We ran HSE on a neutral hafnium-on-chromium antisite defect (site 1 of 3) in CrHfCN (P3m1) (48-atom host supercell) and found that its net μ_spin per cell is 31.3 μB and its highest spin moment of any atom is 2.906 μB.

We ran GGA-PBEsol on the (010) face of La-In compound La3In2 (Immm) (d_slab = 3.7 Å) and found that its specific surface energy is 1.16 J/m^2.

When the (110) surface of VNi2Al (P4/mmm) (7.5 Å film) is calculated with HSE, the computed band gap is 0.00 eV. As measured, bulk VNi2Al (Heusler, Fm-3m) has a band gap of 0 eV (a metal, no gap).

When the indium gallium selenide In3GaSe4 (P1) is calculated with r²SCAN+D3(BJ), the computed largest energy gap near the Fermi level is 0.903 eV and the computed E_LUMO − E_HOMO is 0.903 eV.

When substitutional mercury on the indium site (next to 1 As and 3 P) in In2GaP2As (Cm) (1/12 substitution) is calculated with r²SCAN+rVV10, the computed largest energy gap near the Fermi level is 0.707 eV and the computed E_LUMO − E_HOMO is 0.000 eV.

We ran PET-OMat-S (machine-learned potential) on the (101) surface of Ti5GaSb2 (I4/mcm) (9.2 Å film) and found that its specific surface energy is 1.39 J/m^2.

We ran r²SCAN on a CsK2At3(10-10) slab (P-3m1) (d_slab = 9.0 Å) and found that its E_vac − E_CBM is 1.82 eV.

When a neutral nickel-site vacancy (site 1 of 4) in scandium nickel phosphide Sc3Ni7P4 (C2/m) (28-atom simulation cell, with respect to the elemental phases) is calculated with rMS-RPBEl (remark: doubtful: it includes the strain energy of another functional's geometry), the formation energy E_f is 1.41 eV.

We ran rVV10 on substitutional calcium on the molybdenum site in WC-type molybdenum monocarbide (1/18 substitution) (remark: doubtful: it includes the strain energy of another functional's geometry) and found that its energy of substitution is 4.49 eV.

When the (001) face of Ti-Ta compound TiTa5 (P21/m) (d_slab = 16.0 Å) is calculated with EAM (force field), the specific surface energy is 2.32 J/m^2.

When Au substituting for Pd (6-fold site) in MgPd3O6 (Cmmm) (1 in 12) is calculated with GGA-PBEsol (remark: doubtful), the energy of substitution is 1.94 eV.

When a thin film exposing the (110) face of lanthanum dititanate (~12 Å thick, indexed on the ordered crystal's axes, outermost O replaced by Se) is calculated with HSE, the computed band gap is 3.92 eV.